r²SCAN+SOC gives ZnCu2GeTeS3 (Cm) (remark: doubtful: it includes the strain energy of another functional's geometry) a Cu2ZnGeTe4–Cu2ZnGeS4 mixing energy (I-42m endmembers as reference) of 38.02 meV/atom.